Computed values

We ran RPBE on cubic Laves phase Pt2Y and found that its density of states N(E) averaged over approximately EF ± 0.2 eV is 0.591 states/eV per atom.

We ran DFT (LDA) on B2C2CoSc3 in No. 44 ((010)-plane biaxial strain: +0.5%) and found that its density of states N(E) averaged over approximately EF ± 0.2 eV is 0.654 states/eV per atom.

We ran DFT-r2SCAN on palladium telluride (PdTe2) in No. 164 (+2% biaxial strain in (0001), no Poisson relaxation) and found that its density of states N(E) averaged over approximately EF ± 0.2 eV is 0.471 states/eV per atom.

When BNiSi2Ti5 in No. 38 is calculated with rSCAN, the density of states N(E) averaged over approximately EF ± 0.2 eV is 0.850 states/eV per atom.

We ran DFT-PBE on intermetallic YSn2Pb in No. 123 and found that its density of states N(E) averaged over approximately EF ± 0.2 eV is 0.524 states/eV per atom.

When hafnium zirconium titanium nitride (HfZrTiN3) in No. 44 is calculated with DFT-PBE, the density of states N(E) averaged over approximately EF ± 0.2 eV is 0.378 states/eV per atom.

We ran DFT (LDA) on intermetallic CaAg in No. 63 and found that its density of states N(E) averaged over approximately EF ± 0.2 eV is 0.585 states/eV per atom and its mean Fermi velocity ⟨vF⟩ is 5.544 10⁵ m/s.

When lead hafnium tantalum oxide (Pb2HfTaO6) in No. 123 ((001)-plane biaxial strain: -0.5%) is calculated with DFT-PBEsol, the density of states N(E) averaged over approximately EF ± 0.2 eV is 0.327 states/eV per atom, the energy difference ΔE with respect to the unstrained lattice is 1.051 meV atom⁻¹ and the average in-plane normal stress (+ tensile, − compressive) is -2.096 GPa.

When intermetallic Nb6NiZn in No. 200 is calculated with DFT-PBE, the density of states N(E) averaged over approximately EF ± 0.2 eV is 1.452 states/eV per atom.

We ran AM05+SOC on ThGeSe in I4/mmm (+2.4% uniaxial strain along [100]) (remark: doubtful) and found that its density of states N(E) averaged over approximately EF ± 0.2 eV is 0.189 states/eV per atom.

We ran DFT-PBEsol on intermetallic VGa3 in No. 223 (remark: not the ground state; doubtful) and found that its density of states N(E) averaged over approximately EF ± 0.2 eV is 1.038 states/eV per atom, its near-EF spin polarization is 33.40 % and its maximum local spin moment is 1.830 Bohr magnetons.

We ran DFT (LDA) on Ta in No. 229 and found that its density of states N(E) averaged over approximately EF ± 0.2 eV is 1.274 states/eV per atom, its mean Fermi velocity ⟨vF⟩ is 6.367 10⁵ m/s, its arithmetic mean of the Voigt and Reuss shear moduli is 71.65 GPa, its Young's modulus (Voigt–Reuss–Hill average) is 193.9 GPa, its elastic stiffness coefficient c11 is 308.7 GPa and its elastic stiffness coefficient c12 is 176.1 GPa. Measurements on it find a shear modulus of 70 GPa, a Young's modulus of 186 GPa (body-centered cubic, 298 K), a C11 of 260.9 GPa (single crystal, 300 K, adiabatic) and a C12 of 156 GPa (bcc).

We ran vdW-DF-cx on ruthenium silicide (RuSi2) in No. 225 and found that its density of states N(E) averaged over approximately EF ± 0.2 eV is 0.758 states/eV per atom and its mean Fermi velocity ⟨vF⟩ is 5.606 10⁵ m/s.

We ran AM05 on hafnium vanadium tungsten carbide (Hf3VWC5) in No. 160 and found that its density of states N(E) averaged over approximately EF ± 0.2 eV is 0.326 states/eV per atom.

We ran revTPSS on B2 MoTa and found that its density of states N(E) averaged over approximately EF ± 0.2 eV is 0.605 states/eV per atom.

We ran vdW-DF2 on cesium sodium lithium chloride (CsNaLi2Cl6) in No. 123 (P = 4.5 GPa) and found that its density of states N(E) averaged over approximately EF ± 0.2 eV is 1.321 states/eV per atom.

We ran SCAN on intermetallic Ru3Pt in No. 44 ((001)-plane biaxial strain: +2.25%) and found that its density of states N(E) averaged over approximately EF ± 0.2 eV is 1.110 states/eV per atom and its mean Fermi velocity ⟨vF⟩ is 3.892 10⁵ m/s.

When Pt2AgZn in P4/mmm is calculated with vdW-DF, the density of states N(E) averaged over approximately EF ± 0.2 eV is 0.315 states/eV per atom and the mean Fermi velocity ⟨vF⟩ is 9.752 10⁵ m/s.

When tantalum titanium silicide (Ta2TiSi6) in No. 21 is calculated with DFT-PBEsol, the density of states N(E) averaged over approximately EF ± 0.2 eV is 0.235 states/eV per atom.

When intermetallic AgZn in No. 221 (in the MnZn lattice) is calculated with DFT (LDA), the density of states N(E) averaged over approximately EF ± 0.2 eV is 0.215 states/eV per atom and the mean Fermi velocity ⟨vF⟩ is 15.36 10⁵ m/s.

When O4SiZr3 in No. 44 is calculated with DFT-PBEsol, the density of states N(E) averaged over approximately EF ± 0.2 eV is 0.323 states/eV per atom.

When intermetallic ScTaNb2Mn2 in No. 44 ((001)-plane biaxial strain: -3%) is calculated with DFT-PBEsol, the density of states N(E) averaged over approximately EF ± 0.2 eV is 0.684 states/eV per atom, the energy difference ΔE with respect to the unstrained lattice is 19.05 meV atom⁻¹ and the average in-plane normal stress (+ tensile, − compressive) is -6.475 GPa.

When nickel indium germanide (Ni2InGe) in No. 225 is calculated with DFT-r2SCAN, the density of states N(E) averaged over approximately EF ± 0.2 eV is 0.357 states/eV per atom and the mean Fermi velocity ⟨vF⟩ is 6.850 10⁵ m/s.

We ran optB88-vdW on intermetallic AuIn3 in No. 223 (remark: doubtful) and found that its density of states N(E) averaged over approximately EF ± 0.2 eV is 0.372 states/eV per atom.

We ran DFT-PBE on barium calcium tungsten sulfide (BaCaW2S6) in No. 123 (remark: doubtful) and found that its density of states N(E) averaged over approximately EF ± 0.2 eV is 0.346 states/eV per atom.

When intermetallic Li2Ag in No. 160 is calculated with SCAN, the density of states N(E) averaged over approximately EF ± 0.2 eV is 0.344 states/eV per atom and the mean Fermi velocity ⟨vF⟩ is 9.421 10⁵ m/s.

We ran DFT (LDA) on MnP-type NiSi in No. 62 ((001)-plane biaxial strain: +0.8%) (remark: doubtful: the k-mesh, or the interpolation on it, may be too coarse) and found that its density of states N(E) averaged over approximately EF ± 0.2 eV is 0.250 states/eV per atom.

When intermetallic TlIn in No. 166 is calculated with DFT-PBE, the density of states N(E) averaged over approximately EF ± 0.2 eV is 0.456 states/eV per atom and the mean Fermi velocity ⟨vF⟩ is 12.14 10⁵ m/s.

When intermetallic Ni3Cu3Sn2 in No. 25 (+0.5% uniaxial deformation along [001]) is calculated with DFT-PBE, the density of states N(E) averaged over approximately EF ± 0.2 eV is 0.523 states/eV per atom.

We ran r2SCAN+rVV10 on WPtSe4 in P2/m and found that its density of states N(E) averaged over approximately EF ± 0.2 eV is 0.479 states/eV per atom.

When Mo3Fe3AlGe in Pm (+1.6% biaxial strain in the (010) plane) is calculated with DFT-PBE, the density of states N(E) averaged over approximately EF ± 0.2 eV is 0.740 states/eV per atom, the near-EF spin polarization is -4.43 %, the maximum local spin moment is 2.211 Bohr magnetons, the energy difference ΔE with respect to the unstrained lattice is 6.187 meV atom⁻¹ and the average in-plane normal stress (+ tensile, − compressive) is 4.654 GPa.

When PdPt3Si4 in Amm2 is calculated with DFT-PBE, the density of states N(E) averaged over approximately EF ± 0.2 eV is 0.143 states/eV per atom.